Calculated properties

- Ti2TeSe6, V substituting for Te in a sheet, 1 in 5: r2SCAN+D3(BJ) (remark: doubtful: it includes the strain energy of another functional's geometry) ΔE_sub -2.24 eV
- tetragonal Co2Ni (110) [I4/mmm], t_film = 3.4 Å: r2SCAN density of states within about 0.2 eV of the Fermi energy 0.799 states/eV per atom, spin polarisation in the vicinity of the Fermi level -61.63 %, maximum atom-resolved spin moment 1.976 Bohr magnetons
- triclinic LaNiCu2 [P-1]: r2SCAN+rVV10 calculated electronic band gap 0.00 eV
- cubic Cr4GeSe8 [F-43m]: PBEsol+DMFT long-time d-shell moment in the paramagnet (maximum over sites) 3.065 Bohr magnetons, maximum short-time (τ = 0) d-shell moment 3.318 Bohr magnetons
- MgAg4Al2 [R-3m]: PBEsol elastic stiffness c33 65.70 GPa, elastic stiffness c44 19.40 GPa, ν_H 0.341, longitudinal sound velocity v_l (polycrystalline) 3.987 km/s, polycrystalline shear wave velocity 1.958 km/s, Debye temperature from elastic wave velocities 253.2 K
- Cu4Sn3Bi [Pmm2], Pb substituting for Bi, 1 in 4: N12 (remark: doubtful: it includes the strain energy of another functional's geometry) ΔE_sub 0.21 eV
- triclinic Si2Te2I [P-1], atomically thin sheet, thickness of 2 layers: mTASK electron affinity (EA) 2.59 eV
- orthorhombic PbCd4Te5 (100) [Imm2], t_film = 9.2 Å: r2SCAN calculated minimum direct band gap 1.650 eV
- 4Hb-TaS2: MS-PBEl density of states within about 0.4 eV of the Fermi energy 0.504 states/eV per atom
- tetragonal Hf2VPd9 [P4/mmm], neutral point defect Pd_{Hf}, 24-atom supercell, elemental reference states: r2SCAN (remark: doubtful) formation energy 3.28 eV
- monoclinic NiAgCu6 [Pm]: r2SCAN density of states within about 0.4 eV of the Fermi energy 0.418 states/eV per atom
- tetragonal ordered YbSb2O4Br0.5Cl0.5 [I4/mmm]: BEEF-vdW density of states within about 0.4 eV of the Fermi energy 0.317 states/eV per atom